reaction Sc(N(CH3)2)3* → Sc(CH3NCH2)(N(CH3)2)2* + H* on Al/Sc-terminated Al3Sc(111) precovered with 15.3 Al per nm², 2.03 nm² cell by optB88-vdW//rev-vdW-DF2 (remark: the same calculation in rev-vdW-DF2 missed its lab check on clean surfaces' barriers; the barrier may be far too high, as the path may not begin at the reactant's lowest pose; the surface itself rearranges; only an estimate, as no saddle converged) → transition-state energy relative to the gas-phase reactant -3.57 eV, change in transition-state energy from the clean surface, with both energies relative to the gas -1.45 eV
wurtzite AlN in P63mc, Au on Al's site, charge +2, spin 1, about C3v symmetry, nucleus: N with 3 Al at 1.96 Å and 1 Au at 2.07 Å, 3.21 Å from the atom with the most spin by PBEsol on HSE06 geometries → ¹⁴N isotropic hyperfine coupling constant 0.87 MHz, ¹⁴N anisotropic hyperfine constant b (A∥ = a + 2b) -0.89 MHz, CQ(¹⁴N) 5.41 MHz, spin-up minus spin-down electron count in the atom's Voronoi cell 0.057 electrons
cubic Ge in Fd-3m, cubic, Al substituting for Ge at an undissociated screw dislocation, Burgers vector 1/2⟨110⟩, line along ⟨110⟩, core structure: glide set, reconstructed with a double period, one defect per 16.1 Å of line by r2SCAN (remark: this method missed its lab check in Si) → Eb to the dislocation (Eb > 0 attractive), EF − E_VBM = 0.05 eV 0.21 eV, Eb to the dislocation (Eb > 0 attractive), EF − E_VBM = 0.15 eV 0.21 eV
pristine rutile SnO2(110) after adsorption of 3.1 HF/nm², removal of one surface atom as H2O(g), 1.29 nm² cell by RPBE//r2SCAN+rVV10 (remark: not checked against measurements; an upper bound; sensitive to the slab's thickness) → ΔE_removal at the most favorable site found, with any ligands drawn from the surface 2.75 eV
Si(110) with a monolayer of H (one on each outermost Si atom), etch step I2(g) → I (on a further Si) + I (on a further Si), with the surface's Si-Si parted, and Si-H formed (the first reaction of I2 near the Si-Si back bond of (*Si)(*SiH)2SiI), 1.25 nm² cell by HSE06-D3(BJ)//r2SCAN+rVV10 (remark: not checked against measurements) → adsorption energy of the pre-reaction complex (negative if exothermic) -0.55 eV, reaction energy from separated reactants to product 0.63 eV
shorted metal-ferroelectric-metal structure of Pca2_1 HfO2(001) with Mo(110) as top and bottom electrodes, 8 cation planes thick, bcc Mo strained to fit the film, abrupt single-domain model, polarization counted from cubic fluorite, with 1/2 O removed and 1/2 N added for each outermost cation at its top interface, polarized toward the top interface, planes counted from the interface that the polarization points away from by r2SCAN+rVV10 (remark: not checked against measurements) → average cation Bader charge in cation layer 1 2.44 e, average cation Bader charge in cation layer 2 2.66 e, average cation Bader charge in cation layer 3 2.66 e, average cation Bader charge in cation layer 4 2.66 e, average cation Bader charge in cation layer 5 2.66 e, average cation Bader charge in cation layer 6 2.66 e
ferroelectric Pca2_1 Hf0.5Zr0.5O2(001) film sandwiched between Ta-terminated TaN(111) electrodes under short-circuit conditions, 8 cation planes thick, ordered alloy, rock-salt TaN strained to fit the film, abrupt single-domain model, polarization counted from cubic fluorite, with 1/2 O removed for each outermost cation at its top interface, polarized toward the top interface by TASK on r2SCAN+rVV10 geometries (remark: not checked against measurements; an electrode reconstructed) → internal electric field along the film normal (positive along the polarization) -3.0 MV/cm
layered hexagonal GaN co-doped with 8.33 cat% Mg and 8.33 cat% Hf, held flat, clamped to the wurtzite phase's (0001) plane at +2% biaxial strain, one quasi-random Ga40Mg4Hf4N48 cell by r2SCAN (remark: not checked against measurements) → a-axis lattice parameter 3.300 angstrom, c-axis length 4.826 angstrom
VN in Fm-3m, in tension along [110], other stresses relaxed by r2SCAN (remark: not checked against measurements; in r2SCAN the structure is unstable, or nearly so, even before it's strained; earlier instabilities weren't tested) → ε_eng at peak tensile stress 40 %
a-Ga-Zn-O (cation ratio Ga:Zn = 1:2), Ga atom (bonded to 5 O at 1.85 to 2.06 Å), defect-free, quenched sample 5 by LAK on r2SCAN geometries (remark: such values missed their lab check; a learned potential made the glass) → nuclear quadrupole coupling constant C_Q of ⁷¹Ga 12.8 MHz
Ti in P63/mmc, interstitial C at the prismatic ⟨a⟩ edge dislocation, Burgers vector 1/3⟨11-20⟩, line along [0001], glide plane (1-100), one defect per 9.2 Å of line by PBEsol → nearest-neighbor distance of C in the bulk 2.07 angstrom, Löwdin atomic charge on C (bulk) -0.88 e
a-InGaZnO4 model prepared by cooling at 3 K/ps, O atom (of those within 4 Å) whose 1s level changes most at interstitial H (charge -1) by LAK on r2SCAN geometries (remark: such values missed their lab check; a learned potential made the glass; most sites include a lasting rearrangement of the glass; most sites probably have a lower form) → absolute value of C_Q(¹⁷O), averaged over the 5 sites with 1 In + 2 Ga coordination 4.82 MHz
α-cristobalite SiO2(101) with a single-silanol density of 4.9 nm⁻², reaction La-O-H* + GaMe3 → La-O-GaMe2* + CH4 (next cycle's ligand exchange; following O-H* + LaCp3 → O-La(C5H5)2* + CpH and then O-La(C5H5)2* + H2O → O-La(C5H5)(OH)* + CpH and then O-La(C5H5)(OH)* + H2O → O-La(OH)2* + CpH; the grafted La is bonded to two O and two OH of the surface), 1.63 nm² cell by transition-state theory on r2SCAN+rVV10 (remark: this method missed its lab check on barriers; the starting surface has a lower form) → log10 of the number of barrier crossings per second per free site from the gas at 1 Torr and 300 °C 0.5, log10 of the number of barrier crossings per second per free site from the gas at 1 Torr and 400 °C 0.5, log10(kf/s⁻¹) at 100 °C starting from the adsorbed pre-reaction complex -4.5, log10(kf/s⁻¹) at 200 °C starting from the adsorbed pre-reaction complex -0.8, log10(kf/s⁻¹) at 300 °C starting from the adsorbed pre-reaction complex 1.6, log10(kf/s⁻¹) at 400 °C starting from the adsorbed pre-reaction complex 3.2
a-In-Zn-O (cation ratio In:Zn = 1:2), Zn atom (neighbours O at 1.91, 1.96, 2.01 and 2.01 Å; nearest metal In at 2.86 Å; 2.46 Å from the defect) at interstitial H (charge +1; as a hydroxyl; nearest metals Zn at 2.4 Å, Zn at 2.5 Å, Zn at 2.6 Å, In at 2.7 Å and Zn at 3.0 Å) by LAK ΔSCF on r2SCAN geometries (remark: not checked against measurements; a learned potential made the glass; without the cell's charged background, about 0.2 eV higher per unit of positive charge) → Zn 2p XPS binding energy shift vs. the mean over Zn atoms in the defect-free film 0.08 eV
amorphous Ga2O3, Ga atom (neighbours O at 1.81, 1.85, 1.86 and 1.86 Å; nearest metal Ga at 2.76 Å; 4.61 Å from the defect) at an O vacancy holding one H (charge 0; as H on metal; the missing O was bonded to 3 Ga; nearest metals Ga at 1.7 Å, Ga at 2.5 Å, Ga at 2.7 Å, Ga at 3.2 Å and Ga at 3.7 Å) by LAK on r2SCAN geometries (remark: not checked against measurements; a learned potential made the glass; the isotropic part lacks core polarization; this form is never the stable one in HSE06) → isotropic component of the ⁶⁹Ga hyperfine coupling tensor 36.1 MHz, smallest-magnitude ⁶⁹Ga A-tensor principal value 33.9 MHz, intermediate-magnitude ⁶⁹Ga A-tensor principal component 34.1 MHz, gallium-69 principal hyperfine parameter A of largest magnitude 40.4 MHz
the reaction CH2C(CH2)NCCH2* → CH2CNCCH2* + CH2* on Co/Si-terminated CoSi2(110) by r2SCAN+rVV10//rev-vdW-DF2 (remark: not checked against measurements) → reaction energy relative to isolated adsorbed species, without coadsorbate interactions -0.14 eV
bare (0001)-oriented Ru, band of the symmetric Ru-F stretch of F bonded to three Ru (2 modes per cell) at the reacting site after the step WF5* → WF4* + F* (earlier: WF6 dissociates at its bond to F), 1.0 nm² cell by rev-vdW-DF2 (remark: not checked against measurements; the product may have lower forms) → infrared band strength per cell for out-of-plane polarisation 8.4 km/mol
vapor-phase ligand metathesis of SiH2I2 with SnCl4 giving SiHClI2 and SnHCl3 by ωB97M-V//ωB97X-D3(BJ) (remark: not checked against measurements) → ΔH_rxn at 298 K -21.1 kJ/mol, ΔGr at 1 bar and 100 °C -27.4 kJ/mol, ΔGr at 1 bar and 200 °C -29.3 kJ/mol, ΔGr at 1 bar and 300 °C -31.3 kJ/mol, ΔGr at 1 bar and 400 °C -33.4 kJ/mol
aqueous [Cd(C2H7NO)2(H2O)2]²⁺, distorted octahedral, singlet, ligand bound by 2 alcohol OH and 2 amine N, protonated at coordinated alcohol O ×2; ligand, in any protonation state: ethanolamine by B3LYP-D4/C-PCM with no outer waters → r(Cd–N_amine) 2.273 angstrom, bond length from Cd to the ligand's alcohol OH 2.472 angstrom, bond length R(Cd–OH₂) 2.390 angstrom
bare (111)-oriented Ir, band of the umbrella of CH3 bonded to N (mixed with the antisymmetric deformation of CH3 bonded to N; 7 modes per cell) at the reacting site after the step Hf(NMe2)4 → Hf(NMe2)3* + NMe2*, 1.0 nm² cell by r2SCAN+rVV10 (remark: such values missed their lab check in r2SCAN+rVV10; the product may have lower forms) → ω_harm (intensity-weighted mean) 1434 1/cm, harmonic band position after H → D exchange 1084 1/cm
(-111) face of bare monoclinic ZrO2, ordered monolayer of the alcohol C4H10O (R-OH → RO* + H*, R = butyl, H* on a surface anion) by BEEF-vdW on rev-vdW-DF2 geometries (remark: not checked against measurements; a small difference, which magnifies errors; at one density or more, protons moved, so the layer isn't quite the equation's product) → ΔE per added molecule (2.25 → 4.51 molecules/nm², ΔE < 0 favorable) -1.0 eV
cubic BAs, Cu-on-B substitution, net spin 1 μB at charge -1 and 0 μB at charge -2 by HSE06 (remark: such energies were too low in their lab check) → vertical transition energy for radiative electron capture, initial charge state -1 0.72 eV, E_abs for electron photoemission to the conduction band from q = -2 (vertical) 0.94 eV, Eem for hole capture at q = -2 (vertical, if radiative) 0.88 eV, vertical optical transition energy for hole ionization at q = -1 1.10 eV
a-Ta2O5 with OH coverage of 4.7 nm⁻², N atom (in C6H18N3Ta; bonded to 2 C and Ta; one of 3 alike) of the adsorbed product of the step O-H* + O-Ta(NMe2)4* → (O)2Ta(NMe2)3* + HNMe2 (earlier: Ta(NMe2)5 binds at O-H and loses NMe2 as HNMe2), coverage 0.79 per nm² by r2SCAN+rVV10 (remark: one small patch, and a learned potential made the glass; the surface is metastable, as it has a lower form; the product may have lower forms) → length of the N–C bond 1.46 angstrom, length of the N–Ta bond 1.97 angstrom, height h above the top non-H atom of the adsorbate-free slab 1.2 angstrom
interstitial F at the Al3Sc(111)/N-terminated WC-type TaN(0001) interface, one solute atom per 0.87 nm², matched at 1:4 surface cells, rotated by 0°, TaN strained by -1.6% and -1.6% by RPBE (remark: not checked against measurements; an idealized interface, with no sites tried inside the TaN) → segregation energy of the most favorable segregation site, with respect to an interstitial site in bulk Al3Sc (negative for binding) -0.89 eV